formula & space group & system & method & computed min. direct gap [eV] & observed \\
\hline
rutile TiO$_2$ & P4$_2$/mnm, no. 136 & - & PBEsol0 & 4.041 & smallest direct gap 3.2 eV (rutile) \\
InS & P6$_3$/mmc, no. 194 & on the lattice of InSe & HSE06@PBE & 1.102 & unstrained InS (β, orthorhombic): smallest direct gap 2.58 eV \\